Computed values

With transition-state theory on r²SCAN+rVV10 (no better than guessing on published processes), we obtain for the initial uptake of SiH3Cl with no inhibitor on (2×1)-reconstructed Si(100) with each dimer atom capped by a single Cl compared with amorphous SiO2 bearing 4.1 OH/nm² (partial pressure of the precursor: 10 Pa) (remark: this method missed its lab check on sticking probabilities; first steps on ideal surfaces, not a film's selectivity; one patch of a glass that a learned potential made; the limits are for a further step that takes 1 s or no time; the slab has a lower form; this approach missed its lab check on selectivity) a log10 relative uptake rate (Cl-terminated Si vs. SiO2, 400 °C, lower limit) of -22.0, a log10 relative uptake rate (Cl-terminated Si vs. SiO2, 500 °C, lower limit) of -20.9, a log10 relative uptake rate (Cl-terminated Si vs. SiO2, 600 °C, lower limit) of -20.0, an upper limit of the log10 uptake rate ratio, Cl-terminated Si vs. SiO2, at 400 °C of -6.4, an upper limit of the log10 uptake rate ratio, Cl-terminated Si vs. SiO2, at 500 °C of -5.5 and an upper limit of the log10 uptake rate ratio, Cl-terminated Si vs. SiO2, at 600 °C of -4.8.